Computed values

- RbAlHf2S6 (rubidium aluminum hafnium sulfide) (space group P4/mmm): LDA energy of formation -1.43 eV/atom
- intermetallic BaCaMg8Y2 (space group P3m1): PET-MAD-S 1.6 (machine-learned potential) energy of formation -0.10 eV/atom
- intermetallic TaWMo (space group Fmm2): PBE (remark: doubtful: it includes the strain energy of another functional's geometry) energy of formation -0.07 eV/atom
- Hf2Zr2WC5 (space group R-3m): PET-OMat-S (machine-learned potential) energy of formation -0.76 eV/atom